Computed values

W (space group No. 223), chromium diffusing interstitially / DFT (r2SCAN) (remark: this method missed its lab check) / E<sub>saddle</sub>,max − E<sub>sub</sub> 6.32 eV
β-Si3N4 (space group P63/m), B on Si's site next to Mg on Si's site, charge -2, spin 1/2, about Cs symmetry, nucleus: Si with 4 N at 1.72 to 1.74 Å, 3.36 Å from the atom with the most spin, mean of 2 alike / r2SCAN on HSE06 geometries (remark: the isotropic part lacks core polarization) / isotropic HFCC of ²⁹Si 2.17 MHz / ²⁹Si dipolar hyperfine coupling T (A∥ = a<sub>iso</sub> + 2T) -0.49 MHz